{"formula": "ScYGe2", "sg": "Pm", "xc": "LDA (VWN)", "remark": "doubtful: it includes the strain energy of another functional's geometry", "energy relative to the composition-weighted average of ScGe and YGe in their Cmcm forms [meV/atom]": 30.90}